Calculated properties

formula	space group	functional	result
Cr<sub>2</sub>MnSi<sub>6</sub>	C222, #21	r²SCAN	atomic volume 11.6 Å3/atom
AgSn2(PO4)3	R-3	r²SCAN	nearest-neighbour P–O distance 1.52 angstrom; nearest-neighbour Sn–O distance 2.01 angstrom; nearest-neighbour Ag–O distance 2.54 angstrom
AgCuGeSe<sub>3</sub>	Cc, #9	r²SCAN	C44 16.3 GPa; C55 19.4 GPa; C66 21.8 GPa; C15 6.7 GPa; C25 -10.3 GPa; C35 -0.7 GPa
GaHf<sub>6</sub>Zn<sub>5</sub>	Immm, #71	r²SCAN	Ga 4p orbital occupancy per atom 2.7; centroid of the occupied Ga 4p PDOS (E<sub>F</sub> = 0) -3.18 eV
PdS<sub>4</sub>U<sub>2</sub>	Fdd2, #43	r²SCAN	average Pd Bader charge -0.04 e; average U Bader charge 2.09 e; average S Bader charge -1.04 e
LaYMgAl	F-43m	r²SCAN	atomic volume 27.1 Å3/atom
CrPt<sub>12</sub>Ti<sub>3</sub>	P4/mmm, #123	r²SCAN	nearest-neighbour Ti–Pt distance 2.69 angstrom; NN Pt–Pt separation 2.75 angstrom; nearest-neighbour Cr–Pt distance 2.77 angstrom
Ca<sub>2</sub>Pd<sub>17</sub>	R-3m, #166	r²SCAN	unscreened plasma energy of the conduction electrons 2.85 eV; minimum unscreened plasma energy over polarizations 2.75 eV; energy of the lowest plasmon mode 7.68 eV; plasmonic figure of merit −ε′/ε″ at 633 nm 0.54; total solar absorptance of an opaque surface 33 %; VLT (10 nm film) 26 %